Computed values

[ωB97M-V/SMD//B3LYP-D4] H3PO4-facilitated water attack on cluster-modeled SiO2 (SiF3-OSi(OH)F2) with Si-O bond rupture in an aqueous medium, 3 additional explicit H₂O, etchant at 1 mol L⁻¹, associative reaction path (remark: this method missed its lab check): electronic energy of TS4 (Si–O bond cleavage) relative to the separated reactants = -26.9 kJ mol⁻¹, electronic energy ΔE of the product complex referenced to the free reactants = -57.5 kJ mol⁻¹
[ωB97M-V/SMD//B3LYP-D4] the aqueous cleavage of the Si-N bond of Si(NH2)2(OH)-NHSiH3 (a cluster model of silicon nitride) by H3PO4, no further explicit waters, etchant at 1 mol/L, associative path (remark: this method missed its lab check): electronic energy of TS4 (Si–N bond cleavage) relative to the separated reactants = -95.3 kJ mol⁻¹, electronic energy ΔE of the product complex referenced to the free reactants = -142.1 kJ mol⁻¹
[ωB97M-V/SMD//B3LYP-D4] the aqueous cleavage of the Si-N bond of SiF3-N(SiH3)2 (a cluster model of silicon nitride) by OH⁻, 6 further explicit waters, etchant at 1 mol/L, associative path (remark: this method missed its lab check): electronic energy of TS4 (Si–N bond cleavage) relative to the separated reactants = -139.9 kJ mol⁻¹, electronic energy ΔE of the product complex referenced to the free reactants = -167.8 kJ mol⁻¹